Computed values

crystal  symmetry  functional  effective mass of electrons [mₑ]
RbIrSe₂  R-3m  PBEsol  0.28